First-principles data

tetragonal C<sub>2</sub>TaV (P4/mmm) | r²SCAN+rVV10 (remark: doubtful: it includes the strain energy of another functional's geometry) | mixing energy relative to TaC and VC in the Fm-3m structure 49.34 meV atom⁻¹